Computed values

r2SCAN+rVV10 run on 1T-HfTe2 in P-3m1, trigonal (remark: doubtful) finished: density of states within about 0.4 eV of the Fermi level = 0.183 states/eV per atom
DFT (r2SCAN) run on Pd8PtAs2 in P-1, triclinic, point defect As_Pd⁰ (next to 3 As, 8 Pd and 1 Pt), 33-atom cell finished: density of states within about 0.4 eV of the Fermi level = 0.585 states/eV per atom
DFT (r2SCAN) run on ordered Hf0.5Zr1.5N in Cmmm, orthorhombic, point defect Nb_Hf, 1 in 4 finished: density of states within about 0.4 eV of the Fermi level = 0.432 states/eV per atom
hybrid DFT (HSE06) run on Hf4MnRh3 in P4/mmm finished: density of states within about 0.4 eV of the Fermi level = 0.478 states/eV per atom
DFT-PBEsol run on NbTa2N3 in P6_3/mmc, hexagonal, point defect Vac_N⁰ (next to 3 Nb and 3 Ta), 48-atom cell finished: density of states within about 0.4 eV of the Fermi level = 0.309 states/eV per atom
DFT (LDA) run on hexagonal ZrP finished: density of states within about 0.4 eV of the Fermi level = 0.311 states/eV per atom
DFT (r2SCAN) run on Au5Ag6Ga in C2/m, neutral Ag-on-Au antisite (next to 6 Ag, 4 Au and 2 Ga), 36-atom cell finished: density of states within about 0.4 eV of the Fermi level = 0.273 states/eV per atom
PBEsol+D3(BJ)-ATM run on Au4NpLaGe4 in Cmmm, orthorhombic finished: density of states within about 0.4 eV of the Fermi level = 1.664 states/eV per atom, highest zone-centre vibration of the computed cell = 303.9 cm⁻¹
r2SCAN+SOC run on α-YC2, point defect W_Y, 1 in 16 finished: density of states within about 0.4 eV of the Fermi level = 0.246 states/eV per atom
HISS run on ZnTi2Sb3 in P-4m2, tetragonal, point defect Cd_Zn, 1 in 4 finished: density of states within about 0.4 eV of the Fermi level = 0.444 states/eV per atom
DFT-PBEsol run on Mn2FePtNiPd7 in Cm finished: density of states within about 0.4 eV of the Fermi level = 0.862 states/eV per atom, spin polarisation near the Fermi level = -4.43 %, largest spin moment on one atom = 3.825 μB, energy of mixing from Mn2FePtNi8 and Mn2FePtPd8 in the Cm structure = 15.17 meV/atom
SCAN+rVV10 run on cubic Laves phase Rh2Yb, point defect Ag_Rh, 1 in 16 (remark: 4f moments left out) finished: density of states within about 0.4 eV of the Fermi level = 0.844 states/eV per atom, net spin moment of the cell = 0.009 μB, largest spin moment on one atom = 0.001 μB
N12 run on Bi8Cu3La4 in P-4m2, tetragonal finished: density of states within about 0.4 eV of the Fermi level = 0.451 states/eV per atom
HISS run on SnCu2Ca2 in C2/c, monoclinic, (010) face, 11.2 Å film finished: density of states within about 0.4 eV of the Fermi level = 0.288 states/eV per atom
GAM run on Ni8Mo in I4/mmm, tetragonal, point defect H_i⁰, 27-atom cell finished: density of states within about 0.4 eV of the Fermi level = 1.224 states/eV per atom
DFT-PBEsol run on Mo5Ta3 in R3m, rhombohedral finished: density of states within about 0.4 eV of the Fermi level = 0.570 states/eV per atom
DFT (r2SCAN) run on Al5Co4Rh in P4/mmm, tetragonal finished: density of states within about 0.4 eV of the Fermi level = 0.435 states/eV per atom
DFT (r2SCAN) run on SnAg8 in I4/mmm, tetragonal, point defect Cu_Ag (next to 10 Ag and 2 Sn), 1 in 24 finished: density of states within about 0.4 eV of the Fermi level = 0.263 states/eV per atom
DFT (r2SCAN) run on PtNi3Si5 in P3m1, Pd substituting for Ni (next to 1 Pt and 7 Si), 1 in 12 finished: density of states within about 0.4 eV of the Fermi level = 0.283 states/eV per atom
DFT (r2SCAN) run on Heusler GaMnCo2 in Fm-3m, cubic, point defect As_Mn, 25% As finished: density of states within about 0.4 eV of the Fermi level = 0.605 states/eV per atom, spin polarisation near the Fermi level = -0.57 %, net spin moment of the cell = 16.99 μB, largest spin moment on one atom = 3.397 μB
DFT (r2SCAN) run on tetragonal AlPt3 in P4/mbm, tetragonal, point defect Na_Pt (site 3 of 3), 1 in 24 finished: density of states within about 0.4 eV of the Fermi level = 0.465 states/eV per atom
BEEF-vdW run on AlPtW4Nb2 in Pm, monoclinic finished: density of states within about 0.4 eV of the Fermi level = 0.971 states/eV per atom, energy of mixing from W6PtAl and Nb6PtAl in the Pm-3 structure = 24.26 meV/atom
hybrid DFT (HSE06) run on AuFe4Zr in F-43m, cubic finished: density of states within about 0.4 eV of the Fermi level = 0.491 states/eV per atom, spin polarisation near the Fermi level = -22.73 %, largest spin moment on one atom = 3.061 μB
hybrid DFT (HSE06) run on Ni2HfB2 in I4/mmm, tetragonal, point defect Vac_Ni⁰, 25-atom cell finished: density of states within about 0.4 eV of the Fermi level = 0.344 states/eV per atom